Calculated properties

At the LAK on r2SCAN geometries level, an In atom (bonded to 6 O; 3.95 Å from the defect) at an O vacancy holding one H (charge +1; as H on metal; the missing O was bonded to 4 In; nearest metals In at 2.1 Å, In at 2.1 Å, In at 2.4 Å, In at 2.5 Å and In at 3.5 Å) in amorphous form of In2O3 (remark: such values missed their lab check, which had only other elements; a learned potential made the glass) shows a quadrupole coupling C_Q of ¹¹⁵In of -95 MHz.
According to DFT-r2SCAN, an In atom (bonded to 5 O; to 6 O without the defect; 3.94 Å from the defect) at an O vacancy (charge +2; the missing O was bonded to 3 In and 1 Zn; nearest metals In at 2.3 Å, Zn at 2.4 Å, In at 2.7 Å, In at 2.8 Å and In at 3.0 Å) in amorphous In-Zn oxide (In:Zn = 2:1) (remark: such values missed their lab check, which had only other elements; a learned potential made the glass; includes a lasting rearrangement of the glass) has a quadrupole coupling C_Q of ¹¹⁵In of 259 MHz and a field-gradient asymmetry η of 0.44.
At the LAK on r2SCAN geometries level, an In atom (bonded to 6 O at 2.13 to 2.43 Å) in amorphous In-Ga-O with In:Ga = 2:1 (pristine structure from quench run 8) (remark: such values missed their lab check, which had only other elements; a learned potential made the glass) shows a quadrupole coupling C_Q of ¹¹⁵In of 245 MHz.
At the DFT-r2SCAN level, an In atom (bonded to 6 O; 2.74 Å from the defect) at interstitial H (charge -1; as H on metal; nearest metals In at 1.8 Å, Ga at 2.1 Å, In at 2.7 Å, In at 2.9 Å and In at 3.3 Å) in amorphous In-Ga-O with In:Ga = 3:1 (remark: such values missed their lab check, which had only other elements; a learned potential made the glass; usually not the lowest form at this charge) shows a quadrupole coupling C_Q of ¹¹⁵In of 312 MHz and a field-gradient asymmetry η of 0.59.